Task: estimate the r²SCAN result for cubic zinc-blende ZnO with La substituted on 8.33% of the cation sites and 4.17% of the cation sites left vacant for charge compensation (unstressed, disorder represented by a single Zn42La4O48 quasirandom cell) (remark: not checked against measurements).
Answer: energy relative to the wurtzite phase 5.3 meV per formula unit

Task: estimate the GGA-PBEsol result for layered hexagonal AlN alloyed with In and Lu (8.33% and 8.33% of the cation sublattice, respectively), flat layers imposed (unstressed, disorder represented by a single Al40In4Lu4N48 quasirandom cell) (remark: not checked against measurements).
Answer: energy relative to the wurtzite phase 216.3 meV per formula unit

Q: What does LDA give for layered hexagonal ZnO alloyed with Li and B (8.33% and 8.33% of the cation sublattice, respectively), flat layers imposed (unstressed, disorder represented by a single Zn40Li4B4O48 quasirandom cell) (remark: not checked against measurements)?
A: The energy relative to the wurtzite phase is 151.1 meV per formula unit.

Task: estimate the r2SCAN+rVV10 result for zinc-blende-type BeO alloyed with Mg at a cation fraction of 50% (unstressed, disorder represented by a single Be24Mg24O48 quasirandom cell) (remark: not checked against measurements).
Answer: energy relative to the wurtzite phase 75.3 meV per formula unit

Q: What does GGA-PBEsol give for manganese-doped ZnO, rocksalt phase, doping level 25% of cation sites (unstressed, disorder represented by a single Zn36Mn12O48 quasirandom cell) (remark: the same calculation in r2SCAN+rVV10 missed its lab check; an electronic state is unsure; a structure has almost no gap, so the k-mesh may be too coarse)?
A: The energy relative to the wurtzite phase is 176.1 meV per formula unit.

Q: What does GGA-PBEsol give for a zb-AlN supercell with Mg substituted at 18.8% of the cation positions and 6.25% of the N positions emptied to compensate (unstressed, disorder represented by a single Al39Mg9N45 quasirandom cell) (remark: not checked against measurements)?
A: The energy relative to the wurtzite phase is 98.7 meV per formula unit.

Task: estimate the HSE06 on r2SCAN+rVV10 geometries result for B3-type AlN with cation-site occupancies of 25% Sr and 25% Sn (unstressed, disorder represented by a single Al24Sr12Sn12N48 quasirandom cell) (remark: not checked against measurements).
Answer: energy relative to the wurtzite phase 99.4 meV per formula unit

Q: What does LDA give for planar-constrained hexagonal h-BeO with 16.7% of the cations replaced by Mg (unstressed, disorder represented by a single Be40Mg8O48 quasirandom cell) (remark: not checked against measurements)?
A: The energy relative to the wurtzite phase is 272.0 meV per formula unit.

Task: estimate the r2SCAN+rVV10 result for B3-type Al0.67Sc0.33N with cation-site occupancies of 4.17% Zn and 4.17% Hf (unstressed, disorder represented by a single Al28Sc16Hf2Zn2N48 quasirandom cell) (remark: not checked against measurements).
Answer: energy relative to the wurtzite phase 115.3 meV per formula unit

Task: estimate the GGA-PBEsol result for B3-type AlN with cation-site occupancies of 12.5% Li and 25% Hf (unstressed, disorder represented by a single Al30Hf12Li6N48 quasirandom cell) (remark: not checked against measurements).
Answer: energy relative to the wurtzite phase 146.7 meV per formula unit

Q: What does LDA give for sodium and yttrium co-doped ZnO, rocksalt phase, at 8.33% and 8.33% of the cation sites, respectively (unstressed, disorder represented by a single Zn40Na4Y4O48 quasirandom cell) (remark: the same calculation in r2SCAN+rVV10 missed its lab check)?
A: The energy relative to the wurtzite phase is 91.2 meV per formula unit.

Q: What does LDA give for zinc blende Zn0.67Mg0.33O with Ca on 16.7% of the cation sites (stress-free, one quasi-random Zn24Mg16Ca8O48 cell) (remark: not checked against measurements)?
A: The energy relative to the wurtzite phase is 40.0 meV per formula unit.

Task: estimate the LDA result for B3-type AlN with cation-site occupancies of 12.5% Sr and 12.5% Ti (unstressed, disorder represented by a single Al36Sr6Ti6N48 quasirandom cell) (remark: not checked against measurements).
Answer: energy relative to the wurtzite phase 59.4 meV per formula unit

Task: estimate the HSE06 on r2SCAN+rVV10 geometries result for magnesium and tungsten co-doped AlN, rocksalt phase, at 25% and 8.33% of the cation sites, respectively (unstressed, disorder represented by a single Al32Mg12W4N48 quasirandom cell) (remark: the same calculation in r2SCAN+rVV10 missed its lab check).
Answer: energy relative to the wurtzite phase 71.5 meV per formula unit

Q: What does GGA-PBEsol give for rock salt GaN with Be on 8.33% of the cation sites and Si on 8.33% of the cation sites (stress-free, one quasi-random Ga40Be4Si4N48 cell) (remark: the same calculation in r2SCAN+rVV10 missed its lab check)?
A: The energy relative to the wurtzite phase is 826.7 meV per formula unit.

Q: What does r2SCAN+rVV10 give for rock salt Al0.75Sc0.25N with As on 2.08% of the anion sites (unstressed, disorder represented by a single Al36Sc12N47As quasirandom cell) (remark: this method missed its lab check)?
A: The energy relative to the wurtzite phase is 226.1 meV per formula unit.

Task: estimate the GGA-PBEsol result for rock salt AlN with Ca on 25% of the cation sites and Sn on 25% of the cation sites (stress-free, one quasi-random Al24Ca12Sn12N48 cell) (remark: the same calculation in r2SCAN+rVV10 missed its lab check).
Answer: energy relative to the wurtzite phase 156.2 meV per formula unit

Q: What does HSE06 on r2SCAN+rVV10 geometries give for magnesium and zirconium co-doped AlN, rocksalt phase, at 25% and 25% of the cation sites, respectively (unstressed, disorder represented by a single Al24Mg12Zr12N48 quasirandom cell) (remark: the same calculation in r2SCAN+rVV10 missed its lab check)?
A: The energy relative to the wurtzite phase is -79.6 meV per formula unit.

Task: estimate the HSE06 on r2SCAN+rVV10 geometries result for gallium and gadolinium co-doped AlN, rocksalt phase, at 8.33% and 8.33% of the cation sites, respectively (unstressed, disorder represented by a single Al40Ga4Gd4N48 quasirandom cell) (remark: the same calculation in r2SCAN+rVV10 missed its lab check).
Answer: energy relative to the wurtzite phase 421.6 meV per formula unit

Q: What does HSE06 on r2SCAN+rVV10 geometries give for B3-type GaN with cation-site occupancies of 33.3% Ca and 16.7% Nb (unstressed, disorder represented by a single Ga24Ca16Nb8N48 quasirandom cell) (remark: not checked against measurements)?
A: The energy relative to the wurtzite phase is 46.7 meV per formula unit.

Task: estimate the r²SCAN result for zinc-blende-type Zn0.67Mg0.33O alloyed with Ca at a cation fraction of 4.17% (unstressed, disorder represented by a single Zn30Mg16Ca2O48 quasirandom cell) (remark: not checked against measurements).
Answer: energy relative to the wurtzite phase 31.0 meV per formula unit

Task: estimate the r2SCAN+rVV10 result for zinc blende ZnO with Li on 16.7% of the cation sites and Ga on 16.7% of the cation sites (stress-free, one quasi-random Zn32Li8Ga8O48 cell) (remark: not checked against measurements).
Answer: energy relative to the wurtzite phase -1.8 meV per formula unit

Q: What does r²SCAN give for zinc-blende-type GaN alloyed with Fe at a cation fraction of 4.17% (unstressed, disorder represented by a single Ga46Fe2N48 quasirandom cell) (remark: not checked against measurements)?
A: The energy relative to the wurtzite phase is 13.7 meV per formula unit.

Q: What does GGA-PBEsol give for calcium and zirconium co-doped Al0.75Sc0.25N, rocksalt phase, at 8.33% and 8.33% of the cation sites, respectively (unstressed, disorder represented by a single Al28Sc12Zr4Ca4N48 quasirandom cell) (remark: the same calculation in r2SCAN+rVV10 missed its lab check)?
A: The energy relative to the wurtzite phase is 34.7 meV per formula unit.